With DFT-r2SCAN, we obtain for Ir₃Ni₁₃ [Amm2, #38] a states at Fermi level with spin-orbit coupling of 1.21 per eV per atom and a cohesive energy with spin-orbit coupling of 4.89 eV/atom. With DFT-r2SCAN, we obtain for Sc₃Zn [P6₃/mmc, #194] a quadrupole coupling size (Zn) of 0.256 MHz and a highest NQR line (Zn) of 0.068 MHz. Calculations on Ca₃Si₂Zn₂ [C2/m, #12] with DFT-r2SCAN yield an electrons per atom (filled shells, Zn 3d) of 10, a band centre from the Fermi level (filled shells, Zn 3d) of -7.56 eV, an electrons per atom (filled shells, Si 3p) of 4.0 and a band centre from the Fermi level (filled shells, Si 3p) of -2.18 eV. Calculations on CuIrO₆Ta [P4₂nm, #102] with r²SCAN shifted to the HSE06 gap yield a calculated onset above band gap of 0.05 eV, an onset of direct absorption at 10 per μm of 1.59 eV, a direct absorption at 589 nm of 55 per μm and an efficiency of an ideal solar cell 0.5 μm thick by direct absorption of 30.5 %. With DFT-r2SCAN, we obtain for Bi2GaO5 [C2/c] a field gradient Vzz (Ga) of -2.49 ×10²¹ V/m², a field gradient's asymmetry (Ga) of 0.47, a quadrupole coupling size (Ga) of 10.3 MHz and a highest NQR line (Ga) of 5.34 MHz. Calculations on BrCs₄H₂I [P2/m, #10] with r²SCAN+rVV10 yield an electrons per atom (filled shells, Br 4p) of 5.8 and a band centre from the valence band top (filled shells, Br 4p) of -1.98 eV. With DFT-r2SCAN, we obtain for HfPd₃Rb₂S₆ [Fmmm, #69] a volume of 24.6 Å³ per atom. Calculations on Mo₄Nb₅Ni [P4/mmm, #123] with DFT-r2SCAN yield a states at the Fermi level per eV per atom of its element (Nb 4d) of 0.62, a states at the Fermi level per eV per atom of its element (Mo 4d) of 0.61 and a states at the Fermi level per eV per atom of its element (Ni 3d) of 0.81. Calculations on MgCu2-type CeNi₂ with DFT-r2SCAN yield a states at the Fermi level per eV per atom of its element (Ce 5d) of 0.58, a states at the Fermi level per eV per atom of its element (Ce 4f) of 2.34 and a states at the Fermi level per eV per atom of its element (Ni 3d) of 0.53. Calculations on Mn₂O₈V₃ [C2/m, #12] with r²SCAN+U yield an elastic constant (C44) of 74.7 GPa, an elastic constant (C55) of 55.8 GPa, an elastic constant (C66) of 28.3 GPa, an elastic constant (C15) of 14.2 GPa, an elastic constant (C25) of -7.7 GPa and an elastic constant (C35) of -50.9 GPa. Calculations on NaLiTeS3 [P21/m] with DFT-r2SCAN yield an electron mass (along b) of 0.15 m_e, an electron mass (at 5° from c) of 0.74 m_e and an electron mass (at 5° from the normal to the bc plane) of 1.1 m_e. Calculations on AcCeLi₂Te₄ [P2/m, #10] with r²SCAN+rVV10 yield a mean electron mass of 6.50 electron masses. With r²SCAN+rVV10, we obtain for C₁₂H₈CuN₄O₂ [P2₁, #4] an elastic constant (C11) of 22.5 GPa, an elastic constant (C12) of 9.4 GPa, an elastic constant (C13) of 27.0 GPa, an elastic constant (C22) of 19.4 GPa, an elastic constant (C23) of 10.5 GPa and an elastic constant (C33) of 68.9 GPa. Calculations on GeLiScSe₃ [P2₁/m, #11] with r²SCAN+rVV10 yield an electron mass (along b) of 0.33 m_e, an electron mass (at 25° from a) of 3.2 m_e and an electron mass (at 3° from [101]) of 29 m_e. Calculations on IrZr₃ [I-42m, #121] with DFT-r2SCAN yield an energy of formation of -0.57 eV per atom. Calculations on FeMg₁₄Zn [Amm2, #38] with DFT-r2SCAN yield a states at the Fermi level of 0.40 per eV per atom.